Calculated properties

Task: estimate the DFT-PBEsol result for the neutral manganese vacancy in MnPt₇ (space group I4/mmm, No. 139) (32 atoms/cell) (remark: doubtful).
Answer: total spin magnetic moment of the cell 5.06 Bohr magnetons

Q: What does PBEsol+SOC give for a palladium substitutional on indium in InN (indium nitride) (space group F-43m, No. 216) (site fraction 1/16) (remark: doubtful: the moment doesn't fit the electron count, so bands are partly filled on this k-mesh)?
A: The total spin magnetic moment of the cell is 2.886 Bohr magnetons, the largest single-site spin moment (m_max) is 1.156 Bohr magnetons and the maximum magnitude of the site-projected orbital moment is 0.144 Bohr magnetons.

Q: What does TASK give for a titanium substitutional on magnesium (3-fold site) in low-pressure magnesium boron nitride (site fraction 1/24) (remark: doubtful: the moment doesn't fit the electron count, so bands are partly filled on this k-mesh)?
A: The total spin magnetic moment of the cell is 1.812 Bohr magnetons and the largest single-site spin moment (m_max) is 1.201 Bohr magnetons.

Task: estimate the DFT-HSE06 result for Ti substituting for Cu in chalcopyrite CuInS2 (space group I-42d) (10% Ti).
Answer: total spin magnetic moment of the cell 1 Bohr magnetons and largest single-site spin moment (m_max) 0.905 Bohr magnetons

Q: What does mBEEF give for a radium substitutional on lanthanum (6-fold site) in La₃AgO₆ (space group P2/m, No. 10) (site fraction 1/12)?
A: The total spin magnetic moment of the cell is 0.956 Bohr magnetons and the largest single-site spin moment (m_max) is 0.112 Bohr magnetons.

Q: What does AM05 give for a silicon substitutional on aluminum (site 1 of 2) in Al₂TiO₅ (aluminum titanate) (space group Cmc2₁, No. 36) (site fraction 1/12)?
A: The total spin magnetic moment of the cell is 1 Bohr magnetons and the largest single-site spin moment (m_max) is 0.468 Bohr magnetons.

Q: What does BLYP give for a zinc substitutional on iron in epsilon-iron monosilicide (space group P2₁3, No. 198) (site fraction 1/16)?
A: The total spin magnetic moment of the cell is 0.000 Bohr magnetons and the largest single-site spin moment (m_max) is 0.000 Bohr magnetons.

Task: estimate the r2SCAN+D3(BJ) result for Zn substituting for In (next to 4 As) in In5As3S3 (space group Pm) (1 in 15) (remark: doubtful).
Answer: total spin magnetic moment of the cell 0.347 Bohr magnetons and largest single-site spin moment (m_max) 0.068 Bohr magnetons

Task: estimate the DFT-r2SCAN result for a magnesium substitutional on gallium (3-fold site) in FeGa₃ (iron trigallide) (space group P4₂/mnm, No. 136) (site fraction 1/24) (remark: doubtful).
Answer: total spin magnetic moment of the cell 1 Bohr magnetons and largest single-site spin moment (m_max) 1.041 Bohr magnetons

Task: estimate the DFT (LDA) result for neutral lead on the bismuth site (site 2 of 3) in PbBi₃Fe₃TiO₁₂ (space group P1, No. 1) (40 atoms/cell) (remark: not the ground state; doubtful: the moment doesn't fit the electron count, so bands are partly filled on this k-mesh).
Answer: total spin magnetic moment of the cell 28.29 Bohr magnetons and largest single-site spin moment (m_max) 3.773 Bohr magnetons

Task: estimate the BEEF-vdW result for the neutral nitrogen vacancy (3-fold site) in SrGeN₂ (space group P2₁/c, No. 14) (32 atoms/cell).
Answer: total spin magnetic moment of the cell 0.999 Bohr magnetons and largest single-site spin moment (m_max) 0.166 Bohr magnetons

Q: What does DFT-r2SCAN give for neutral hydrogen at an interstitial site in CsNiBr₃ (cesium nickel bromide) (space group P6₃/mmc, No. 194) (30 atoms/cell)?
A: The total spin magnetic moment of the cell is 11 Bohr magnetons and the largest single-site spin moment (m_max) is 1.552 Bohr magnetons.

Q: What does r2SCAN+D3(BJ) give for a vanadium substitutional on hafnium (site 1 of 2) in Hf₂Ti₂S₅Se₃ (space group P3m1, No. 156) (site fraction 1/8) (remark: doubtful: the moment doesn't fit the electron count, so bands are partly filled on this k-mesh)?
A: The total spin magnetic moment of the cell is 1.198 Bohr magnetons and the largest single-site spin moment (m_max) is 1.406 Bohr magnetons.

Q: What does rVV10 give for an iodine substitutional on sulfur (site 2 of 2) in SiS₂ (silicon disulfide) (space group P2₁/c, No. 14) (site fraction 1/24)?
A: The total spin magnetic moment of the cell is 1 Bohr magnetons and the largest single-site spin moment (m_max) is 0.231 Bohr magnetons.

Task: estimate the DFT-PBEsol result for a gallium substitutional on antimony in AmSb (americium antimonide) (space group R-3m, No. 166) (site fraction 1/14).
Answer: total spin magnetic moment of the cell 0.000 Bohr magnetons and largest single-site spin moment (m_max) 6.239 Bohr magnetons

Task: estimate the DFT-PBEsol result for a selenium substitutional on bromine (4-fold site) in CsLi₂Br₃ (space group P-4m2, No. 115) (site fraction 1/24).
Answer: total spin magnetic moment of the cell 1 Bohr magnetons and largest single-site spin moment (m_max) 0.537 Bohr magnetons

Task: estimate the DFT-r2SCAN result for a silicon substitutional on phosphorus in GaAlPAs (space group P3m1, No. 156) (site fraction 1/9) (remark: doubtful).
Answer: total spin magnetic moment of the cell 0.234 Bohr magnetons and largest single-site spin moment (m_max) 0.019 Bohr magnetons

Task: estimate the DD-r2SCANH result for a tellurium substitutional on scandium in scheelite-type scandium vanadate (site fraction 1/10).
Answer: total spin magnetic moment of the cell 1 Bohr magnetons

Task: estimate the N12 result for a chlorine substitutional on oxygen (3-fold site) in InMn₂GaO₆ (space group R3, No. 146) (site fraction 1/24).
Answer: total spin magnetic moment of the cell 33 Bohr magnetons and largest single-site spin moment (m_max) 4.278 Bohr magnetons

Q: What does DFT-PBEsol give for an arsenic substitutional on oxygen (next to 2 V) in cubic hafnium pyrovanadate (space group Pa-3, No. 205) (site fraction 1/28)?
A: The total spin magnetic moment of the cell is 1 Bohr magnetons and the largest single-site spin moment (m_max) is 0.362 Bohr magnetons.

Task: estimate the vdW-DF-C09 result for the neutral strontium vacancy in SrH₂S₂ (space group P-3m1, No. 164) (45 atoms/cell) (remark: doubtful: the moment doesn't fit the electron count, so bands are partly filled on this k-mesh).
Answer: total spin magnetic moment of the cell 1.457 Bohr magnetons and largest single-site spin moment (m_max) 0.240 Bohr magnetons

Q: What does DFT-r2SCAN give for an antimony substitutional on lead in BaPbHf₂O₆ (space group Amm2, No. 38) (site fraction 1/4)?
A: The total spin magnetic moment of the cell is 1 Bohr magnetons and the largest single-site spin moment (m_max) is 0.171 Bohr magnetons.

Task: estimate the DFT-PBEsol result for the neutral nickel vacancy in NiHgF₆ (space group R-3, No. 148) (32 atoms/cell).
Answer: total spin magnetic moment of the cell 2.011 Bohr magnetons and largest single-site spin moment (m_max) 0.152 Bohr magnetons

Task: estimate the BEEF-vdW result for a chromium substitutional on vanadium in Cs₂VF₆ (space group Fm-3m, No. 225) (site fraction 1/4).
Answer: total spin magnetic moment of the cell 5 Bohr magnetons and largest single-site spin moment (m_max) 2.412 Bohr magnetons

Q: What does GAM give for a neutral Cu interstitial in K2AlH5 (space group P4/mmm) (32-atom cell)?
A: The total spin magnetic moment of the cell is 1 Bohr magnetons and the largest single-site spin moment (m_max) is 0.140 Bohr magnetons.

Q: What does DFT-r2SCAN give for a chromium substitutional on germanium in stannite copper cadmium germanium selenide (space group I-42m, No. 121) (site fraction 1/5)?
A: The total spin magnetic moment of the cell is 2 Bohr magnetons and the largest single-site spin moment (m_max) is 2.750 Bohr magnetons.

Task: estimate the MS-B86bl result for the neutral cesium vacancy in CsLiI₂ (space group Immm, No. 71) (32 atoms/cell).
Answer: total spin magnetic moment of the cell 0.998 Bohr magnetons and largest single-site spin moment (m_max) 0.102 Bohr magnetons

Task: estimate the DFT-r2SCAN result for Bi substituting for Te in SrLaAgS2Te (space group Cmcm) (25% Bi) (remark: doubtful: the k-mesh, or the interpolation on it, may be too coarse).
Answer: total spin magnetic moment of the cell 0.333 Bohr magnetons and largest single-site spin moment (m_max) 0.091 Bohr magnetons

Q: What does DFT-PBEsol give for an iron substitutional on palladium in Na₂PdH₄ (space group I4/mmm, No. 139) (site fraction 1/4)?
A: The total spin magnetic moment of the cell is 2 Bohr magnetons and the largest single-site spin moment (m_max) is 1.638 Bohr magnetons.

Task: estimate the DFT-r2SCAN result for the neutral lithium vacancy in Li₂HgSiSe₄ (space group I-42m, No. 121) (32 atoms/cell) (remark: doubtful).
Answer: total spin magnetic moment of the cell 0.336 Bohr magnetons and largest single-site spin moment (m_max) 0.041 Bohr magnetons

Task: estimate the DFT-r2SCAN result for CoAu₂In₂ (space group P3m1, No. 156) (remark: doubtful).
Answer: total spin magnetic moment of the cell 9.264 Bohr magnetons

Q: What does r2SCAN+rVV10 give for a lithium substitutional on beryllium in K₂SrBe₂F₈ (space group R-3m, No. 166) (site fraction 1/8)?
A: The total spin magnetic moment of the cell is 1 Bohr magnetons and the largest single-site spin moment (m_max) is 0.213 Bohr magnetons.